Cd$_2$ZnTi [P4/mmm, No. 123] was studied in HSE03, where its VRH Poisson's ratio equals 0.390. Within rev-vdW-DF2, MnHgH$_6$ [C2/m, No. 12] is found to have a net magnetization of 0.35 μ_B/atom. Within DFT (LDA), Bi$_4$Sb$_2$Se$_9$ [Cm, No. 8] is found to have an average volume per atom of 27.4 Å³ per atom. Ag$_2$Au$_5$V [I4/mmm, No. 139] was studied in DFT-PBEsol, where its ΔE$_f$ equals -0.01 eV/atom. Within EAM (force field), Ni$_8$Pt$_3$Fe [P2/m, No. 10] (+3% equibiaxial strain in (100)) is found to have an average volume per atom of 11.7 Å³ per atom. C$_4$Cl$_3$CoO$_4$Ge [R3, No. 146] (at 1 gigapascals) was studied in optB88-vdW, where its m$_e$* equals 2.59 m₀. Rb$_6$OSe$_2$ [P$\bar{3}$m1, No. 164] was studied in DFT-HSE06, where its calculated band gap E$_g$ equals 2.55 eV. Cu6PbO8 [Fm-3m] (at 6 GPa) was studied in optB88-vdW, where its mean density of states in a window of roughly ±0.4 eV centred on E$_F$ equals 0.422 states/eV per atom. Within BLYP+D3(BJ), MgHg3S4 [R3m] (+2.4% biaxial strain in the (0001) plane) is found to have a total energy per atom referenced to zero strain of 7.605 meV/atom and a mean in-plane normal stress in the tension-positive convention of 1.963 GPa. Al$_2$Mg$_2$S$_2$Se$_3$ [P$\bar{3}$m1, No. 164] was studied in r2SCAN+D3(BJ), where its m$_e$* equals 0.39 m₀. Fr2AsOF5 [I4mm] was studied in PET-MAD-S 1.6 (machine-learned potential), where its average volume per atom equals 21.1 Å³ per atom. Within DFT-PBEsol, RaMnTeO6 [P312] is found to have a min. optical phonon freq. at Γ (imag. as negative) of 79.57 cm^-1. V5Rh6Ni [Immm] (-3% uniaxial strain along [100]) was studied in DFT-r2SCAN, where its average volume per atom equals 13.1 Å³ per atom. Within vdW-DF3-opt2, CaZn2As2 [P4/nmm] (remark: doubtful) is found to have a mean density of states in a window of roughly ±0.2 eV centred on E$_F$ of 0.264 states/eV per atom. As measured, CdF2 (Fm-3m) has a bulk modulus of 105.4 GPa (adiabatic). CdF$_2$ [Pnma, No. 62] was studied in PET-MAD-S 1.6+D3(BJ) (machine-learned potential), where its bulk elastic modulus equals 98 GPa. Within vdW-DF-C09, AuIn$_3$Ag$_{12}$ [Im$\bar{3}$m, No. 229] is found to have a calculated band gap E$_g$ of 0.00 eV.